Computed values

crystal; symmetry; case; functional; remark; result
TeSe; No. 152; -; the study of doping limits (r²SCAN+rVV10, against HSE06's band edges); -; p-type Fermi-level pinning energy above the valence-band maximum -0.43 eV
YInO3; No. 185; -; r²SCAN+rVV10; -; "mass density 6.02 g/cm³; energy above the lowest-energy combination of other phases 4 meV per atom; cohesive energy of the solid 6.02 eV per atom"
Hg3(BO3)2; No. 167; -; r²SCAN+rVV10; -; "mass density 8.16 g/cm³; energy above the lowest-energy combination of other phases -27 meV per atom; cohesive energy of the solid 4.32 eV per atom"
Ag2SnTe3; Cc; (010) surface; r²SCAN; -; surface energy σ 0.30 J m-2
Nb6ReAu; Pm-3; (321) surface; r²SCAN; -; surface energy σ 2.68 J m-2
(110) ZrNiAu surface; No. 107; no spin; r²SCAN; -; surface energy σ 1.48 J m-2
Nd2Ni2Ag; No. 65; -; r²SCAN; 4f moments left out; total magnetic moment per atom 0.00 Bohr magnetons per atom
(211) Zr5Hg3 surface; No. 140; -; r²SCAN; -; work function Φ 3.99 eV
Cs4MnF6; No. 167; -; r²SCANh; the magnetic order is undecided; total magnetic moment per atom 0.45 Bohr magnetons per atom
CaRu15C64O64; C2/m; -; r²SCAN+rVV10; -; total magnetic moment per atom 0.00 Bohr magnetons per atom
ZrCu6Si2; P4/mmm; (112) surface; r²SCAN; -; surface energy σ 1.49 J m-2
Y4HgS2; No. 63; -; r²SCAN; -; E_form -1.52 eV per atom
Ba2Ta2O7; No. 63; -; r²SCAN+rVV10; -; bulk modulus B 108 GPa
HfZrTi2As2; No. 107; -; r²SCAN; -; "shear modulus μ 78 GPa; tensile modulus 198 GPa"
CuBe2GaS4; No. 82; -; r²SCAN; -; E_form -0.95 eV per atom
Pd2Te; No. 62; hydrogen interstitial; r²SCAN; -; "binding energy of an extra hydrogen atom to the host lattice -0.46 eV; partial atomic volume of a single added H atom 3.6 Å3; change in total magnetic moment of the cell on adding one H atom 0.00 μ_B"
Zr6MnTe2; No. 189; -; r²SCAN; -; "E_surf for the lowest-energy termination of the most easily formed face 0.63 J m-2; Φ (lowest-energy face, lowest-energy termination) 4.75 eV"
RhSbTe; No. 198; hydrogen interstitial; the study of a defect (r²SCAN+rVV10, against HSE06's band edges); -; formation energy of the defect with the Fermi level at mid-gap, under growth conditions that favour it 1.14 eV
In2GeTe; R-3m; -; r²SCAN+rVV10; -; "mass density 6.03 g/cm³; energy above the lowest-energy combination of other phases 141 meV per atom; cohesive energy of the solid 3.04 eV per atom; density of states at the Fermi level 0.31 per eV per atom"
corkite (PbFe3(PO4)(SO4)(OH)6); -; -; r²SCAN+U; -; "shear modulus μ 47 GPa; tensile modulus 115 GPa"
Sr6CaSn(BO3)6; No. 148; neutral oxygen monovacancy, O-rich; r²SCAN; -; E_f 5.08 eV
walstromite (BaCa2Si3O9); -; -; r²SCAN; -; "elongation of the equilibrium morphology 1.125; flatness of the equilibrium crystal habit 1.77; fractional area of the dominant set of symmetry-equivalent faces on the Wulff polyhedron 43 %; weighted surface energy γ̄ (Wulff shape) 0.62 J m-2; 5 nm particle formation energy -3.197 eV per atom; Wulff shape sphericity Ψ 0.82"
Sr6P3N; R-3; -; HSE; -; "calculated minimum direct band gap 1.80 eV; calculated fundamental gap including spin–orbit effects 1.58 eV; mass density 3.33 g/cm³; energy above the lowest-energy combination of other phases 36 meV per atom"
Ba2GdNbO6; No. 87; neutral oxygen monovacancy; r²SCAN; -; vacancy-induced Δμ_tot 2 μ_B